Ag₂CoSn intermetallic (space group P6₃/mmc) by mTASK (remark: doubtful) => maximum site-projected spin moment 1.762 μB
CuAg₃ intermetallic (space group Pm3̄m) by GGA-PBEsol => compression modulus 128 GPa
YPdZn intermetallic (space group Cmcm) by GGA-PBEsol => formation energy from the elements -0.7 eV/atom
MgZr₂Pd₃ intermetallic (space group P4/mmm) by GGA-PBEsol => average volume per atom 17 A^3/atom
Sc3SbGa4O12 (space group P2) by MACE-MPA-0+D3(BJ) (machine-learned potential) => G_VRH 52.40 GPa, Young's modulus (Voigt–Reuss–Hill average) 135.1 GPa, ω_max(Γ) of the simulation cell 728.8 1/cm, Poisson's ratio (Hill) 0.289, polycrystalline longitudinal sound velocity 5.954 km s⁻¹, aggregate shear-wave velocity VS 3.243 km s⁻¹
MgTlI3 (space group P21/m) by r2SCAN+rVV10 => harmonic average of the effective mass of holes over crystal directions 0.531 m_e, ω_max(Γ) of the simulation cell 231.0 1/cm
InAl3P2SbAs (space group Amm2) by HSE => average distance d_avg from Sb to the 4 nearest atoms 2.633 angstrom
GaGe₂Bi (space group I4̄2d) by GGA-PBEsol => calculated band gap Eg 0.0 eV
gallium sesquioxide (space group P6₃/mmc) by r²SCAN => formation energy from the elements -2.0 eV/atom; vs measured: Ga2O3 (monoclinic, C2/m): formation enthalpy -1089.1 kJ/mol, or -2.2576 eV/atom (298 K)
CsCa2InCl6 (space group R3) by MACE-MPA-0 (machine-learned potential) => formation energy from the elements -2.1 eV/atom
pyrochlore Sc2Si2O7 (space group Fd-3m), -2% biaxial strain in the (111) plane by r2SCAN+D3(BJ)-ATM => energy relative to the unstrained structure 12.18 meV atom⁻¹, ⟨σ∥⟩ (tension positive) -11.10 GPa
CaAl₂C₂ (calcium aluminum carbide) (space group P3̄m1) by GGA-PBEsol => compression modulus 130 GPa
Pt₂RhCu₃ intermetallic (space group P4/mmm) by vdW-DF2 => net magnetic moment μ 0.1 μ_B/atom
Pt5InP (space group P4/mmm) by LDA => lowest Γ-point phonon frequency excluding acoustic modes (imaginary reported as negative) 60.33 1/cm
K₂ScRuO₆ (potassium scandium ruthenium oxide) (space group Fm3̄m) by PBEsol+DMFT => largest persistent d-electron local moment in the paramagnet 0.364 μB, largest instantaneous d-electron local moment 1.734 μB, ratio of the quasiparticle effective mass to the band mass 1.196
In4Se5S (space group Cm), -2.4% uniaxial strain along [010] by r2SCAN+D3(BJ) (remark: without LO-TO splitting) => top zone-centre optical mode 296 1/cm